Simulation summary

HSE06 gives barium zirconium tin oxide (BaZrSn₂O₆) [#99] a calculated minimum direct energy gap of 4.241 eV.